{"formula": "Ca₂AlBiO₆(010)", "sg": "P2₁/c", "case": "slab thickness = 5.6 Å", "xc": "r2SCAN+D3(BJ)-ATM", "theoretical smallest valence-to-conduction band gap at the same k-point [eV]": 1.466}